First-principles data

Ca2Al3Sn (space group R-3m) | DFT (r2SCAN) | mean Bader charge (Ca) 1.29 e | mean Bader charge (Al) -0.33 e | mean Bader charge (Sn) -1.60 e
K2MgPt2O6 (space group C2/m) | DFT (r2SCAN) | hole mass (at 5° from a) 1.2 m_e | hole mass (along b) 2.9 m_e | hole mass (at 5° from the normal to the ab plane) 12 m_e
Mg14ZnVO16 (space group Pmmm) | r2SCAN+U | quadrupole coupling size (V) 1.12 MHz | highest NQR line (V) 0.237 MHz
Ni2AgIn2 (space group P4/mbm) | DFT (r2SCAN) | mean Bader charge (Ni) -0.36 e | mean Bader charge (Ag) -0.13 e | mean Bader charge (In) 0.43 e